Computed values

Calculations on Al2FFeO4 (P1) with PBE+U yield a largest spin moment on one atom of 4.280 μB. With DFT-PBE, we obtain for SrPbHf2O6 (Pmm2) a longest distance from Sr to its first shell of neighbours of 3.157 Å.